Computed values

r2SCAN run on Pd6ZnZr [No. 123], (201) facet, slab: large finished: adsorption energy of OH calculated with the r²SCAN functional = -1.27 eV